single Bi atom on a pristine 2D GaSe sheet, one monolayer thick and freestanding by rev-vdW-DF2 on r2SCAN+rVV10 geometries (remark: the same calculation in r2SCAN+rVV10 missed its lab check) → Eb at the lowest-energy site, relative to the free atom (positive = bound) 0.28 eV, ΔETS for atom permeation, referenced to the gas-phase atom 1.77 eV
Li adatom on a free-standing 1H-MoSe2 monolayer with two neighbouring V_Se2 column vacancies, top and bottom Se missing in each by HSE06+rVV10 on r2SCAN+rVV10 geometries (remark: the same calculation in r2SCAN+rVV10 missed its lab check) → Eb at the lowest-energy site, relative to the free atom (positive = bound) 2.97 eV, ΔETS for atom permeation, referenced to the gas-phase atom -2.11 eV, relative energy of the deepest site (zero: adatom on pristine sheet) -1.35 eV, transition-state energy of through-layer migration, adatom on the pristine layer as reference -0.49 eV
Al (aluminum) (Fm-3m), interstitial N paired with Si substituting for Al, 108-site cell, d_pair = 4.37 Å, 1 host neighbor in common, CN(N–Al) = 4 by RPBE on rescaled r2SCAN geometries (remark: not checked against measurements; takes r2SCAN's k-mesh correction, which is too large for this functional) → Eb (positive if bound) -0.018 eV
single Cd adatom on a free-standing pristine 1T-ZrS2 monolayer by RPBE on r2SCAN+rVV10 geometries (remark: the same calculation in r2SCAN+rVV10 missed its lab check; may not be converged) → Eb at the lowest-energy site, relative to the free atom (positive = bound) -0.22 eV, ΔETS for atom permeation, referenced to the gas-phase atom 4.20 eV
Cu (Fm-3m), Mo-S pair (Mo on Cu's site and S on Cu's site), 108-site supercell, 3.92 Å apart, on lattice sites 3.57 Å apart, sharing no host neighbours by r²SCAN (remark: this method missed its lab check on indium's pairs in Cu and Ag; the interaction reaches far, so further shells and periodic images may matter) → Eb (positive if bound) -0.180 eV
one Y atom on substrate-free graphene with a V6 hole (one C6 ring removed) and one H attached to each of its 6 rim atoms by rev-vdW-DF2 on r2SCAN+rVV10 geometries (remark: the same calculation in r2SCAN+rVV10 missed its lab check) → Eb at the lowest-energy site, relative to the free atom (positive = bound) 2.15 eV, ΔETS for atom permeation, referenced to the gas-phase atom -1.01 eV, relative energy of the deepest site (zero: adatom on pristine sheet) -0.46 eV, transition-state energy of through-layer migration, adatom on the pristine layer as reference 0.68 eV
Mo (molybdenum) (Im-3m), interstitial O paired with Al substituting for Mo, 108-site supercell, pair separation 2.57 Å, 2 common host neighbors, O coordinated by 5 Mo by RPBE on rescaled r2SCAN geometries (remark: not checked against measurements; the interaction reaches far, so further shells and periodic images may matter) → Eb (positive if bound) 0.258 eV
one Au atom on a free-standing graphene membrane with a N-substituted one-ring nanopore (6 C atoms missing, 6 rim atoms replaced by N) by r2SCAN+rVV10 (remark: this method missed its lab check) → Eb at the lowest-energy site, relative to the free atom (positive = bound) 2.47 eV, energy at the most stable site relative to bulk Au 1.35 eV, relative energy of the deepest site (zero: adatom on pristine sheet) -1.96 eV
single Li atom on free-standing graphene with a V_C monovacancy, 4% biaxial tensile strain by RPBE on r2SCAN+rVV10 geometries (remark: the same calculation in r2SCAN+rVV10 missed its lab check) → Eb at the lowest-energy site, relative to the free atom (positive = bound) 2.95 eV, ΔETS for atom permeation, referenced to the gas-phase atom -1.14 eV, relative energy of the deepest site (zero: adatom on pristine sheet) -1.55 eV, transition-state energy of through-layer migration, adatom on the pristine layer as reference 0.26 eV
one Ru atom on a suspended 1H-MoS2 monolayer having a single upper-face S vacancy, with 2% biaxial tensile strain by HSE06+rVV10 on r2SCAN+rVV10 geometries (remark: the same calculation in r2SCAN+rVV10 missed its lab check) → Eb at the lowest-energy site, relative to the free atom (positive = bound) 4.83 eV, ΔETS for atom permeation, referenced to the gas-phase atom -1.64 eV, relative energy of the deepest site (zero: adatom on pristine sheet) -2.22 eV, transition-state energy of through-layer migration, adatom on the pristine layer as reference 0.98 eV
single Ga adatom on a free-standing h-BN monolayer containing a divacancy by RPBE on r2SCAN+rVV10 geometries (remark: the same calculation in r2SCAN+rVV10 missed its lab check) → Eb at the lowest-energy site, relative to the free atom (positive = bound) 5.28 eV, relative energy of the deepest site (zero: adatom on pristine sheet) -5.35 eV
single K atom on free-standing monolayer 1H-WS2 with a V_WS6 vacancy complex (one W and its six S neighbours missing) by RPBE on r2SCAN+rVV10 geometries (remark: the same calculation in r2SCAN+rVV10 missed its lab check; the empty opening is metastable) → Eb at the lowest-energy site, relative to the free atom (positive = bound) 2.96 eV, ΔETS for atom permeation, referenced to the gas-phase atom -1.42 eV, relative energy of the deepest site (zero: adatom on pristine sheet) -2.21 eV, transition-state energy of through-layer migration, adatom on the pristine layer as reference -0.68 eV